Q: What does B3LYP-D4/C-PCM give for the first transition state in the aqueous cleavage of the Si-O bond of Si(OSiH3)2(OH)-OSiH3 (a cluster model of SiO2) by NH2OH (by its O) (3 further explicit waters, etchant at 1 mol/L, associative path; at this point: Si-O forms)?
A: The Si–O(leaving group) distance is 1.636 Å, the magnitude of the imaginary vibrational frequency is 86 cm⁻¹, the incipient Si–O bond length is 2.320 Å and the ∠(incoming group···central atom–leaving group) is 79 degrees.

Q: What does optB88-vdW//rev-vdW-DF2 give for the reaction cyclo[CH2CH2CHCHCH]* → CpH* + H* on Ni-terminated δ-Ni2Si(100) (axes b < a < c) (remark: the same calculation in rev-vdW-DF2 missed its lab check)?
A: The activation barrier relative to the adsorbed reactant is 0.27 eV.